Calculated properties

r2SCAN meta-GGA run on V12Rh3Ir (Pmmm) finished: ε2 at 0.5 eV excluding the intraband (Drude) term = 87, ε2 at 0.75 eV excluding the intraband (Drude) term = 95, ε2 at 1 eV excluding the intraband (Drude) term = 53, ε2 at 1.25 eV excluding the intraband (Drude) term = 53, ε2 at 1.5 eV excluding the intraband (Drude) term = 61, ε2 at 2 eV excluding the intraband (Drude) term = 40
r2SCAN meta-GGA run on Na2SrAl4Si4O16 (Iba2) finished: number of electrons in occupied 3p states per Al atom = 0.7, mean energy of the filled aluminum 3p states measured from the valence band edge = -3.32 eV, number of electrons in occupied 3p states per Si atom = 0.9, mean energy of the filled silicon 3p states measured from the valence band edge = -3.79 eV, number of electrons in occupied 2p states per O atom = 5.2, mean energy of the filled oxygen 2p states measured from the valence band edge = -2.18 eV
r2SCAN+rVV10 run on Ti3SbS8 (R-3m) finished: real dielectric function ε1(633 nm) = 4.5, ε″(633 nm) = 8.9
r2SCAN meta-GGA run on Au5Bi (Cmmm) finished: R(450 nm) = 61 %, R(550 nm) = 72 %, R(633 nm) = 73 %, R(650 nm) = 73 %
r2SCAN+rVV10 run on RbTlHgBr4 (P21/m) finished: mean energy of the filled mercury 5d states measured from the valence band edge = -5.64 eV, number of electrons in occupied 4p states per Br atom = 5.5, mean energy of the filled bromine 4p states measured from the valence band edge = -1.24 eV
r2SCAN meta-GGA run on SmHS (P-6m2) finished: electron DOS effective mass = 0.32 m₀, effective conduction band density of states (300 K) = 4.5e+18 per cm³, spacing of the two lowest CBs = 2.09 eV, mh = 0.28 m₀, valence-band density-of-states effective mass = 0.36 m₀, effective density of states in the valence band at room temperature = 5.4e+18 per cm³
r2SCAN meta-GGA run on Sc4Ge2N (I4/mmm) finished: N NQCC (absolute value) = 1.47 MHz, frequency of the uppermost N NQR line = 1.10 MHz
r2SCAN meta-GGA run on tricopper silicide (Cu3Si) (Cmcm) finished: ρλ product along the least favorable axis = 12.2 ×10⁻¹⁶ Ω m²